Relaxed structures from a DFT study of these cases:
- solid Fe(C20H28) (C20H28 has SMILES CC(C)(C)C([c-]1cccc1)C([c-]1cccc1)C(C)(C)C); molecular crystal
- gaseous Fe(C20H28) (C20H28 has SMILES CC(C)(C)C([c-]1cccc1)C([c-]1cccc1)C(C)(C)C)

They can include metastable forms, forms that only their symmetry keeps from distorting, and reference structures, such as a clean host or a free molecule. Many lattices were held, and may come from another functional.

The crystal (Fe(C20H28)), relaxed in rev-vdW-DF2 with the lattice free:
{"group": "Pbca", "cell": {"a": 8.53, "b": 24.252, "c": 15.269}, "sites": [["C", "8c", 0.001, 0.108, 0.45], ["C", "8c", 0.0207, 0.7222, 0.3962], ["C", "8c", 0.0377, 0.1556, 0.9304], ["C", "8c", 0.0456, 0.6772, 0.7097], ["C", "8c", 0.0499, 0.0693, 0.3749], ["C", "8c", 0.0663, 0.6222, 0.3631], ["C", "8c", 0.0832, 0.1557, 0.8401], ["C", "8c", 0.0954, 0.6572, 0.0835], ["C", "8c", 0.0995, 0.5254, 0.6317], ["C", "8c", 0.1096, 0.5741, 0.9906], ["C", "8c", 0.1209, 0.6764, 0.5618], ["C", "8c", 0.1389, 0.1281, 0.5098], ["C", "8c", 0.1456, 0.6761, 0.392], ["C", "8c", 0.1474, 0.5494, 0.5498], ["C", "8c", 0.1692, 0.6908, 0.6496], ["C", "8c", 0.1719, 0.0742, 0.6559], ["C", "8c", 0.2117, 0.5406, 0.6971], ["C", "8c", 0.2127, 0.0818, 0.5645], ["C", "8c", 0.2332, 0.6738, 0.4827], ["C", "8c", 0.2433, 0.195, 0.3181], ["Fe", "8c", 0.1164, 0.61, 0.6375], ["H", "8c", 0.0047, 0.0002, 0.8577], ["H", "8c", 0.0163, 0.6277, 0.2971], ["H", "8c", 0.028, 0.6867, 0.1229], ["H", "8c", 0.0302, 0.1097, 0.0935], ["H", "8c", 0.0323, 0.2271, 0.1692], ["H", "8c", 0.0494, 0.6831, 0.7803], ["H", "8c", 0.0521, 0.5366, 0.9664], ["H", "8c", 0.055, 0.5498, 0.1541], ["H", "8c", 0.0722, 0.0931, 0.6889], ["H", "8c", 0.0742, 0.2141, 0.0571], ["H", "8c", 0.0745, 0.1517, 0.5606], ["H", "8c", 0.0758, 0.7382, 0.9144], ["H", "8c", 0.0822, 0.5464, 0.4888], ["H", "8c", 0.1098, 0.1394, 0.983], ["H", "8c", 0.1132, 0.0902, 0.3219], ["H", "8c", 0.1256, 0.0359, 0.3998], ["H", "8c", 0.1451, 0.6804, 0.0278], ["H", "8c", 0.148, 0.5983, 0.9332], ["H", "8c", 0.1501, 0.5879, 0.3594], ["H", "8c", 0.1552, 0.164, 0.3007], ["H", "8c", 0.182, 0.2334, 0.3361], ["H", "8c", 0.1875, 0.7034, 0.2586], ["H", "8c", 0.1943, 0.6425, 0.1238], ["H", "8c", 0.1948, 0.1414, 0.8138], ["H", "8c", 0.2007, 0.2132, 0.4833], ["H", "8c", 0.2088, 0.529, 0.7661], ["H", "8c", 0.2145, 0.5614, 0.0278], ["H", "8c", 0.2163, 0.2069, 0.6679]]}

A free molecule (20 C, 1 Fe and 28 H atoms), relaxed in rev-vdW-DF2:
49
pbc="F F F"
H 1.746 -1.151 -3.035
H 0.119 -0.961 -2.353
H 1.325 -1.959 -1.516
H 1.984 2.328 -1.853
H 0.617 1.591 -2.727
H 2.276 1.196 -3.192
H 3.57 0.94 -0.504
H 3.752 -0.033 -1.983
H 3.418 -0.826 -0.428
H -2.707 1.327 -2.631
H -2.262 -0.237 -1.913
H -1.043 0.738 -2.766
H -0.124 2.985 -1.462
H -1.03 3.459 -0.011
H -1.816 3.499 -1.605
H -2.848 2.096 0.957
H -3.451 0.648 0.108
H -3.647 2.26 -0.627
H 1.351 1.545 0.254
H -0.653 1.369 1.088
H 1.29 -1.295 4.435
H 2.038 -3.306 2.762
H -2.358 -2.368 3.415
H -1.561 -3.895 1.315
H 0.823 0.904 2.934
H 2.007 -2.368 0.258
H -2.029 0.23 2.718
H -0.759 -2.255 -0.667
C 1.183 -1.036 -2.093
C 1.62 1.403 -2.331
C 3.189 0.054 -1.039
C -1.907 0.79 -2.094
C -1.105 2.935 -0.98
C -2.968 1.626 -0.034
C 0.944 0.545 0.002
C -0.652 0.714 0.195
C 1.682 0.215 -1.351
C -1.611 1.499 -0.765
C 1.39 -1.231 3.353
C 1.784 -2.288 2.475
C -1.991 -2.004 2.458
C -1.57 -2.808 1.352
C 1.166 -0.059 2.556
C 1.783 -1.773 1.138
C -1.838 -0.632 2.081
C -1.164 -1.931 0.288
C 1.371 -0.382 1.163
C -1.282 -0.567 0.745
Fe -0.05 -1.532 1.912
